Calculated properties

[DFT (r2SCAN)] FeSiZr4 (#124): nearest neighbours (Fe–Fe) = 2.63 Å, nearest neighbours (Si–Si) = 2.63 Å, nearest neighbours (Zr–Fe) = 2.80 Å